Formula & Symmetry & Case & Theory & Remark & Result \\
\hline
Ba2MnPtN & P4/mmm & at 4 GPa & GGA-PBEsol & - & density of states within about 0.4 eV of the Fermi level 0.547 states/eV per atom \\
Ge4Si5C3 & No. 156 & - & HSE06 hybrid DFT & - & density of states within about 0.4 eV of the Fermi level 0.064 states/eV per atom \\
L12 Pd3Y & - & - & GGA-PBEsol & - & density of states within about 0.4 eV of the Fermi level 0.616 states/eV per atom \\
In2GaFe5 & No. 123 & at p = 5 GPa & r2SCAN meta-GGA & - & density of states within about 0.4 eV of the Fermi level 0.635 states/eV per atom; spin polarisation near the Fermi level -53.62 %; largest spin moment on one atom 2.929 μB \\
Ir4Fe & No. 12 & (001) in-plane biaxial strain of -1% & PBEsol+SOC & - & density of states within about 0.4 eV of the Fermi level 0.973 states/eV per atom; largest spin moment on one atom 2.228 μB; largest orbital moment on one atom, in size 0.093 μB \\
SnInAu6Sc8 & No. 12 & - & BLYP & - & density of states within about 0.4 eV of the Fermi level 0.891 states/eV per atom \\
Cu10RuCo & No. 8 & Cm-type ordering & HSE06 hybrid DFT & - & density of states within about 0.4 eV of the Fermi level 0.339 states/eV per atom; spin polarisation near the Fermi level -13.45 %; largest spin moment on one atom 2.020 μB \\
Mn6SSe4Te & No. 156 & - & DFT-LDA & - & density of states within about 0.4 eV of the Fermi level 0.752 states/eV per atom; spin polarisation near the Fermi level -69.10 %; largest spin moment on one atom 4.634 μB \\
NiCu4Si2S7 & No. 5 & at p = 1.5 GPa & r2SCAN meta-GGA & - & density of states within about 0.4 eV of the Fermi level 0.321 states/eV per atom; spin polarisation near the Fermi level -19.23 %; largest spin moment on one atom 1.193 μB \\
Cu2GaMnSe4 & Fmm2 & - & r2SCAN meta-GGA & - & density of states within about 0.4 eV of the Fermi level 0.351 states/eV per atom; spin polarisation near the Fermi level 66.71 %; largest spin moment on one atom 4.027 μB \\
Ga5InN5As & No. 156 & - & GAM & - & density of states within about 0.4 eV of the Fermi level 0.103 states/eV per atom \\
Al4Co6Rh3Ag3 & No. 8 & - & GGA-PBEsol & - & density of states within about 0.4 eV of the Fermi level 0.849 states/eV per atom; spin polarisation near the Fermi level -59.04 %; largest spin moment on one atom 1.823 μB \\
Ni10SnSiSe4 & Cmmm & -2.4% uniaxial strain along [001] & N12 & - & density of states within about 0.4 eV of the Fermi level 0.584 states/eV per atom \\
ordered SnS1.2Te0.8 & No. 156 & +1.6% biaxial strain parallel to (0001), zero out-of-plane strain & r2SCAN+D3(BJ) & - & density of states within about 0.4 eV of the Fermi level 0.210 states/eV per atom; mean in-plane stress, positive in tension 1.816 GPa \\
ZnCu2Mn & No. 123 & -1.5% biaxial strain parallel to (001), zero out-of-plane strain & r2SCAN meta-GGA & - & density of states within about 0.4 eV of the Fermi level 0.445 states/eV per atom; largest spin moment on one atom 3.650 μB \\
Re2Ti2S7Se & No. 156 & at p = 2 GPa & r2SCAN+rVV10 & - & density of states within about 0.4 eV of the Fermi level 0.532 states/eV per atom; spin polarisation near the Fermi level 23.56 %; largest spin moment on one atom 0.696 μB \\
MoCoSi4 & R-3m & - & SCAN & - & density of states within about 0.4 eV of the Fermi level 0.345 states/eV per atom \\
VTaRu2O8 & No. 44 & (010) in-plane biaxial strain of +2.4% & TASK & - & density of states within about 0.4 eV of the Fermi level 0.430 states/eV per atom \\
CrNbMo2W2C6 & No. 8 & (001) in-plane biaxial strain of -2.4% & HSE06 hybrid DFT & - & density of states within about 0.4 eV of the Fermi level 0.233 states/eV per atom; energy relative to the unstrained cell 30.26 meV/atom; mean in-plane stress, positive in tension -20.66 GPa \\
IrRh5Al8 & P2/m & +1.5% biaxial strain in the (001) plane, other dimensions held & GGA-PBEsol & - & density of states within about 0.4 eV of the Fermi level 0.440 states/eV per atom; energy relative to the unstrained cell 7.741 meV/atom; mean in-plane stress, positive in tension 5.472 GPa \\
Zn2NiCoSc2 & No. 53 & - & WC & - & density of states within about 0.4 eV of the Fermi level 0.811 states/eV per atom \\
ZrRuFeSn & P42/mmc & - & BLYP & - & density of states within about 0.4 eV of the Fermi level 0.388 states/eV per atom \\
Ir2MnTa & No. 47 & (001) in-plane biaxial strain of +1.5% & r2SCAN-L & not the ground state & density of states within about 0.4 eV of the Fermi level 0.747 states/eV per atom \\
GaAlNAs & No. 25 & ordered Pmm2 structure with 67% unlike-atom pairs & MS0 & - & density of states within about 0.4 eV of the Fermi level 0.110 states/eV per atom; energy relative to the Pmm2 order with 44% unlike pairs -7.039 meV/atom \\